Benchmark for rhodonite (MnSiO3)

### Formation energy
| source | value | notes |
|---|---|---|
| r²SCAN+U | -2.71 eV/atom | calculated |
| expt. | -1265 kJ/mol, or -2.622 eV/atom | formation enthalpy, rhodonite, 298 K |
| expt. | -301.3 kcal/mol, or -2.613 eV/atom | formation enthalpy, 298 K |
| expt. | -315.7 kcal/mol, or -2.738 eV/atom | formation enthalpy, 298 K, crystalline |

### Curie-Weiss temperature
| source | value | notes |
|---|---|---|
| r²SCAN+U | -29 K | calculated |
| expt. | -45 K | triclinic |